When lanthanum copper oxide (La6Cu6O17) in C2/m, #12 is calculated with r2SCAN+rVV10, the modulus of rigidity is 54 GPa and the modulus of elasticity in tension is 142 GPa. When NdNiSb in F-43m is calculated with DFT (r2SCAN), the modulus of rigidity is 49 GPa and the modulus of elasticity in tension is 125 GPa.